DFT results

RhPt5 (space group Cmmm) / HSE / θ_D from elastic constants: 165.9 K
tetragonal tungsten bronze K3Li2Nb5O15 (space group P4/mbm), biaxially strained by +3% in the (110) plane, cell otherwise fixed / HISS / calculated VBM–CBM gap: 3.54 eV [measured: unstrained K3Li2Nb5O15 (P4bm): band gap 3.2 eV (298 K)]
CaZrSiGeO7 (space group P1) / HSE / formation enthalpy: -2.94 eV per atom
TaMoCo2 (space group P21/m) / MACE-MPA-0 (machine-learned potential) / mean atomic volume: 13.4 A^3/atom